Simulation summary

When a sheet of W2Se3S in Cm (2 layers) is calculated with vdW-DF (remark: doubtful), the valence band maximum below the vacuum level is 4.95 eV.
We ran PBE0@PBE on a (100)-oriented rutile germania surface (6.6 Å thick film) and found that its valence band maximum below the vacuum level is 10.20 eV.
We ran DFT (PBEsol) on the (11-20) surface of CdGeN2 in P3m1 (6.6 Å film) and found that its valence band maximum below the vacuum level is 5.23 eV.
When a sheet of Sb6STe8 in C2/m (2 layers) is calculated with PBE+D3(BJ), the valence band maximum below the vacuum level is 4.75 eV.
When a (010)-oriented GaAlS3 surface in Cc, No. 9 (9.6 Å thick film) is calculated with DFT (r2SCAN), the valence band maximum below the vacuum level is 6.65 eV.
We ran DFT (LDA) on a (11-20)-oriented Y2ClF surface in R3m, No. 160 (5.5 Å thick film) and found that its valence band maximum below the vacuum level is 2.41 eV.
When the (100) surface of Ag2AlGaAs2I2 in C2 (9.2 Å film) is calculated with DFT (PBEsol), the valence band maximum below the vacuum level is 4.88 eV.
When a sheet of WSeTe in Pm (2 layers) is calculated with DFT (PBEsol), the valence band maximum below the vacuum level is 4.86 eV.
When the (11-20) surface of ScAlN2 in R-3m (9.1 Å film) is calculated with DFT (PBEsol), the valence band maximum below the vacuum level is 3.78 eV.
We ran DFT (PBEsol) on a (11-20)-oriented Cd2ZnSeTe2 surface in P3m1, No. 156 (4.4 Å thick film) and found that its valence band maximum below the vacuum level is 5.50 eV.
We ran DFT (PBE) on a sheet of Al4TeSeS2 (remark: doubtful) and found that its valence band maximum below the vacuum level is 5.40 eV.
When a sheet of BiSbTe3 (under +3% of biaxial strain in its plane) is calculated with DFT (PBEsol), the valence band maximum below the vacuum level is 5.26 eV.
We ran TPSS on a sheet of Hf4SeS7 and found that its valence band maximum below the vacuum level is 6.24 eV.
We ran DFT (PBEsol) on a (110)-oriented zinc-blende SiGe surface (film thickness: 7.9 Å, termination: H) and found that its valence band maximum below the vacuum level is 4.56 eV.
When a (11-20)-oriented Ga2AlSb3 surface in P3m1, No. 156 (8.8 Å thick film) is calculated with DFT (PBE), the valence band maximum below the vacuum level is 4.64 eV.
Experimentally, TiO2 (anatase, I41/amd) has an ionisation energy of 7.3 eV (valence band maximum relative to vacuum). When a (110) slab of anatase (titanium dioxide) (6.7 Å thick film) is calculated with BLYP, the valence band maximum below the vacuum level is 6.38 eV.
We ran DFT (PBEsol) on the (001) surface of SnHf3O8 in Immm (10.2 Å film) and found that its valence band maximum below the vacuum level is 7.01 eV.
We ran PBE+D3(BJ) on a (110)-oriented Mg3ZnO4 surface in P4/mmm, No. 123 (10.7 Å thick film) and found that its valence band maximum below the vacuum level is 4.81 eV.
We ran DFT (r2SCAN) on a (11-20)-oriented SnSi5 surface in P3m1, No. 156 (film thickness: 4.0 Å, termination: H) and found that its valence band maximum below the vacuum level is 5.23 eV.
When a (001)-oriented RbLiF2 surface in C2/c, No. 15 (7.7 Å thick film) is calculated with DFT (PBEsol), the valence band maximum below the vacuum level is 6.06 eV.
When a sheet of Janus SnSSe in P3m1 (2 layers) is calculated with HSE06@PBE (remark: doubtful), the valence band maximum below the vacuum level is 6.83 eV.
When a 2D slab of In4Ga4Se3STe4 is calculated with HSE06@PBE (remark: doubtful), the valence band maximum below the vacuum level is 5.79 eV.
When a (001)-oriented α-tellurium dioxide surface in P41212, No. 92 (9.3 Å thick film) is calculated with DFT (LDA), the valence band maximum below the vacuum level is 5.59 eV.
We ran DFT (r2SCAN) on a (110)-oriented HfSnS4 surface in Imma, No. 74 (7.7 Å thick film) and found that its valence band maximum below the vacuum level is 6.42 eV.